Simulation summary

According to BEEF-vdW, AlAs3Ga2 (I-4m2, no. 119) (at p = 1 GPa) has a cell volume per atom of 23.6 A^3/atom.
At the GGA-PBEsol level, Sr2Ag2SiGe (P4mm) shows a lowest zone-centre optic mode frequency (negative when imaginary) of 69.14 cm^-1, an e-ph resistivity at 300 K (I ∥ ab) of 27.75 μΩ cm, a phonon contribution to the c-axis resistivity at 300 K of 124.0 μΩ cm, an electron-phonon coupling strength λ of 0.377 and an average distance an electron travels between collisions at 300 K of 5.168 nm.